First-principles data

Calculations on Ag2CuAl6 [P-3m1] with PET-OMAD-S (machine-learned potential) yield a second-order elastic constant C$_{44}$ of 33.31 GPa, a Poisson's ratio (Hill) of 0.332, a v$_{L}$ (polycrystal) of 5.337 km/s, a transverse wave speed c$_{T}$ in a polycrystalline solid of 2.674 km/s and a Debye characteristic temperature from elastic data of 344.2 K.
Calculations on gamma-Ca2SiO4 [Pnma] with r²SCAN yield a formation energy from the elements of -3.33 eV atom⁻¹. Measurements on it find a formation enthalpy of -2317.9 kJ/mol (gamma).
With GGA-PBEsol, we obtain for tetragonal CaCuTeF [P4/nmm] (+0.75% biaxial strain in the (001) plane) a cell volume per atom of 18.4 Å³ per atom.
With GGA-PBEsol, we obtain for tetragonal Sc$_{4}$PtAg$_{3}$ [P4/mmm] a theoretical energy gap of 0.00 eV.